At the HSE06+D3(BJ) level, orthorhombic ordered SrBiO₂Br₀.₅Cl₀.₅ (#38) (remark: doubtful: it includes the strain energy of another functional's geometry) shows a mixing enthalpy with respect to Cmcm SrBiO₂Br and Cmcm SrBiO₂Cl of 2.431 meV/atom.